PBEsol ΔSCF on r2SCAN+rVV10 geometries gives a surface Hf atom (bonded to 6 O, and to N of the adsorbate; 3.3 Å below the adsorbate-free surface's top heavy atom) beside intact adsorbed N2O on amorphous HfO2 with 6.7 OH per nm² (coverage 0.84 per nm²) (remark: its lab check passed, but had no case like this; one small patch, and a learned potential made the glass; its calibration, in a metal, may not carry over; less sure for a transition metal in a compound) a binding energy E_b of the hafnium 4f7/2 level with respect to the vacuum level of the surface without adsorbates (calibrated to one measured line) of 20.50 eV.